DFT results

Formula  Space group  Method  Result  experiment
Mo2NiPt3  Pmmm  r2SCAN meta-GGA  elastic shear modulus 134 GPa; modulus of elasticity 347 GPa  -
Lu2MgZrN4  I4/mmm, tetragonal  r2SCAN meta-GGA  elastic shear modulus 147 GPa; modulus of elasticity 350 GPa  -
monoclinic Nb6C5  C2/m  r2SCAN meta-GGA  elastic shear modulus 159 GPa; modulus of elasticity 395 GPa  -
ThTaMoO6  P21/c, monoclinic  r²SCAN+rVV10  elastic shear modulus 84 GPa; modulus of elasticity 219 GPa  -
La4ThSe4S4  I-4  r²SCAN+rVV10  elastic shear modulus 33.4 GPa; modulus of elasticity 85.1 GPa  -
Tl2HfO3  Pnma, orthorhombic  r2SCAN meta-GGA  elastic shear modulus 24 GPa; modulus of elasticity 59 GPa  -
La2Y3Ni10Rh2  Imm2, orthorhombic  DFT (PBEsol)  elastic shear modulus 42 GPa; modulus of elasticity 114 GPa  -
4H-GaAs  P63mc  r²SCAN+rVV10  elastic shear modulus 48 GPa; modulus of elasticity 118 GPa  GaAs (phase not stated): shear modulus = 46.6 GPa (isotropic average); GaAs (zincblende, F-43m): Young's modulus = 120 GPa
La2CdAs2P2  P21, monoclinic  r2SCAN meta-GGA  elastic shear modulus 38 GPa; modulus of elasticity 96 GPa  -
Y7V8O24  P1, triclinic  r2SCAN meta-GGA  elastic shear modulus 93 GPa  -
NaLaRuH6  F-43m, cubic  r2SCAN meta-GGA  elastic shear modulus 36 GPa; modulus of elasticity 91 GPa  -
Sr2ThSi4O12  P4/nbm, tetragonal  DFT (PBEsol)  elastic shear modulus 59 GPa; modulus of elasticity 152 GPa  -
Nb4AuC3  P63/mmc, hexagonal  DFT-LDA  elastic shear modulus 95 GPa; modulus of elasticity 256 GPa  -
Ba3Nb8H2O11  I4/mmm, tetragonal  r2SCAN meta-GGA  elastic shear modulus 68 GPa; modulus of elasticity 169 GPa  -
Nd2MgAg2  P4/mbm, tetragonal  r2SCAN meta-GGA  elastic shear modulus 16 GPa; modulus of elasticity 44 GPa  -
Ba5Sb4Te3  C2/m, monoclinic  r²SCAN+rVV10  elastic shear modulus 15 GPa; modulus of elasticity 40 GPa  -
In4AlN5  Cm, monoclinic  r2SCAN meta-GGA  elastic shear modulus 66 GPa; modulus of elasticity 173 GPa  -
In4Ga3O9(AsO4)  R-3, rhombohedral  r²SCAN+rVV10  elastic shear modulus 53 GPa; modulus of elasticity 139 GPa  -
CsBeAlTe2Se  C2221, orthorhombic  r²SCAN+rVV10  elastic shear modulus 10 GPa; modulus of elasticity 25 GPa  -
(C16H17ONSe)(C16H17O2N)  P1  r²SCAN+D4  elastic shear modulus 4 GPa; modulus of elasticity 10 GPa  -
NbMoGe2Sb2  Pmma, orthorhombic  r2SCAN meta-GGA  elastic shear modulus 82 GPa; modulus of elasticity 204 GPa  -
H2SiCO  Cmc21, orthorhombic  r²SCAN+rVV10  elastic shear modulus 26 GPa; modulus of elasticity 59 GPa  -
TiMoGe4  P6222, hexagonal  r2SCAN meta-GGA  elastic shear modulus 112 GPa; modulus of elasticity 269 GPa  -
UCo2B2  I4/mmm  DFT (PBEsol)  elastic shear modulus 124 GPa; modulus of elasticity 319 GPa  -